Sn2GeSi (C2), -1.2% uniaxial deformation along [100] | r2SCAN | distance from Si to its farthest first-shell neighbor 2.605 Å | average transverse strain 0.263 %
SiC (silicon carbide) (Imm2), +2.25% isotropic strain within the (010) plane | PBEsol | distance from Si to its farthest first-shell neighbor 1.962 Å | strain perpendicular to the (010) plane -0.781 %
SiO2 (P21/c), -0.8% biaxial strain in the (001) plane | r2SCAN | distance from Si to its farthest first-shell neighbor 1.614 Å | strain perpendicular to the (001) plane 0.406 %
Co4HfNbSi4 (Cmmm), +2.4% uniaxial deformation along [100] | r2SCAN | distance from Si to its farthest first-shell neighbor 2.322 Å | average transverse strain -0.520 %
dehydroxylated pyrophyllite (Al2Si4O11), +1.5% uniaxial deformation along [010] | r2SCAN+D3(BJ) | distance from Si to its farthest first-shell neighbor 1.634 Å | average transverse strain -0.405 %
Ge2SiC (Pmm2), +3% biaxial strain in the (001) plane | r2SCAN (remark: doubtful: the k-mesh, or the interpolation on it, may be too coarse) | distance from Si to its farthest first-shell neighbor 1.927 Å | strain perpendicular to the (001) plane -2.422 %
Si (silicon) (C2/m), at 0.5 gigapascals | r2SCAN | distance from Si to its farthest first-shell neighbor 2.409 Å | volume change -0.558 %
orthorhombic silicon disulfide | r2SCAN+D3(BJ) | distance from Si to its farthest first-shell neighbor 2.128 Å